Simulation summary

crystal & symmetry & theory & volume [Å³ per atom] \\
\hline
triclinic C$_{15}$H$_{11}$NO$_{4}$ & P$\bar{1}$, #2 & r2SCAN+rVV10 & 9.2 \\
monoclinic ordered K$_{0.5}$Na$_{0.5}$GaI$_{2}$ & P2/m, #10 & r2SCAN+rVV10 & 36.7 \\
Ag1 As2 Cu1 O6 & C2/c & r2SCAN & 13.9 \\
tetragonal Pd$_{5}$AlSb & P4/mmm, #123 & r2SCAN & 16.4 \\
orthorhombic Ba$_{2}$Pd$_{3}$Ga & Cmcm, #63 & r2SCAN & 26.3 \\
cubic Mg$_{2}$IrAu & Fm$\bar{3}$m, #225 & r2SCAN & 15.8 \\
tetragonal Ti$_{4}$NiAu & P4/mmm, #123 & r2SCAN & 15.7 \\
orthorhombic LaPt$_{2}$Au$_{10}$ & Fmmm, #69 & r2SCAN & 18.9 \\